First-principles data

Formula, Space group, Theory, Result
sodium perrhenate, #180, DFT (PBE), atomic volume 21.0 Å³ per atom
Ruddlesden–Popper NaLaTiO4, -, hybrid DFT (HSE06), computed minimum direct band gap 4.37 eV; ρ_calc 4.93 g/cc